Computed values

Calculations on Os migration by the vacancy mechanism in WSi2 (space group I4/mmm) (on W's site, paired with a vacancy of W) with r2SCAN yield a Bader charge of Os in the lowest-energy configuration of -1.18 e, a magnetic moment of the osmium atom in the minimum-energy configuration of 0 μB, a defect relaxation volume in the ground state of -4.7 Å3, a shortest Os–Si interatomic distance in the most stable configuration of 2.59 Å and a shortest Os–W interatomic distance in the most stable configuration of 3.18 Å.